Computed values

[PET-OMAD-S (machine-learned potential)] Pb2Sn2Se3Te (P4mm): E_form = -0.42 eV atom⁻¹
[rev-vdW-DF2] GeSn3S5Te3 (P3m1): E_form = -0.24 eV atom⁻¹